{"compound": "monoclinic HfO2", "space_group": "P21/c", "system": "Zr on Hf's site next to interstitial Cu, charge +2, spin 1/2, about C1 symmetry, nucleus: O with 1 Cu at 1.91 Å and 3 Hf at 2.15 to 2.21 Å, 1.91 Å from the atom with the most spin", "method": "HSE06", "net p spin on the atom (in its PAW sphere) [electrons]": 0.077}